crystal & space group & case & method & remark & result \\
\hline
dyscrasite (Ag$_3$Sb) & Pmm2 & point defect Mg$_\text{Ag}$ (site 3 of 3), site fraction 1/24 & PET-OMat-S (machine-learned potential) & - & substitution energy -0.55 eV \\
(11$\bar{2}$0) ordered Mg$_{0.25}$Cd$_{0.25}$Zn$_{0.5}$O surface & P3m1 & 8.4 Å thin film & MACE-MPA-0 (machine-learned potential) & - & surface energy 0.85 J/m2 \\
(001) BaSeS$_3$ surface & P2$_1$/m & 20.4 Å thin film & PBE0@PBE & - & ionization energy 5.92 eV \\
ordered In$_{0.8}$Al$_{0.2}$P & Cm & point defect Pb$_\text{In}$ (site 2 of 4), site fraction 1/12 & GGA-PBEsol & doubtful & net spin moment of the cell 0.247 μB; largest spin moment on one atom 0.030 μB \\
Ir3Pd2Ni3Si4 & Pm & - & GGA-PBE & - & formation energy -0.52 eV/atom \\
AgNa$_2$As & Cmcm & - & GGA-PBE & - & theoretical band gap 0.71 eV \\
(11$\bar{2}$0) Cd$_3$SeTe$_2$ surface & P3m1 & 9.2 Å thin film & HSE06@PBE & - & theoretical band gap 1.94 eV \\
Hf2ZrS6 & C2/m & sheet, 1 layer & optB88-vdW & - & electron affinity 5.57 eV \\
GaAl2Bi3 & Imm2 & (010) surface, 20.2 Å film & r²SCAN & - & surface energy 0.50 J/m2 \\
NaInSe2 & R-3m & (11-20) surface, 4.0 Å film & LDA & doubtful: it includes the strain energy of another functional's geometry & surface energy 0.38 J/m2 \\
(110) ordered Hf$_{0.5}$Zr$_{0.5}$N surface & P4/mmm & 11.3 Å thin film & GGA-PBE & - & work function 2.18 eV \\
(11$\bar{2}$0) AlIn$_2$Sb$_3$ surface & P3m1 & 9.1 Å thin film & GGA-PBE & - & electron affinity 3.69 eV \\
Sc2InN3 & I4/mmm & (110) surface, 6.9 Å film & LDA & - & electron affinity 3.19 eV \\
ordered Mg$_{0.5}$Zn$_{0.5}$Se & R$\bar{3}$m & point defect Al$_\text{Zn}$, site fraction 1/7 & GGA-PBE & - & substitution energy -0.59 eV \\
Cu2NiSn & Ama2 & (100) surface, 6.5 Å film & GGA-PBE & - & mean distance to the nearest neighbour 2.605 Å; distance between the film's outermost nuclei 4.792 Å; shortest distance between two atoms 2.544 Å \\
V$_2$Co$_3$Si$_4$ & P$\bar{3}$m1 & neutral point defect Si$_\text{i}$, supercell of 36 atoms & GGA-PBEsol & - & largest shift of a host atom 2.276 Å \\